Task: estimate the r2SCAN result for WZrSi2 (space group P21/m) (on the lattice of WTiSi2).
Answer: average nearest-neighbor distance 2.506 Å and average Zr-site bond length (7 nearest neighbors) 2.617 Å

Q: What does PBEsol give for Ag2Y2Se3S (space group Cm, No. 8)?
A: The static dielectric constant ε0 is 15.2.

Task: estimate the MACE-MPA-0 (machine-learned potential) result for bismuth metasilicate (space group Cmc2_1, No. 36) (-1% biaxial strain in the (100) plane).
Answer: mean atomic volume 14.4 A^3/atom

Task: estimate the mTASK result for hexagonal GaInO3 (space group P6_3/mmc, No. 194) (-2.25% uniaxial strain along [11-20], other dimensions held).
Answer: calculated E_gap 3.48 eV
Measurements on unstrained GaInO3 (β-Ga2O3 type, C2/m) find a band gap of 3.3 eV (approximate).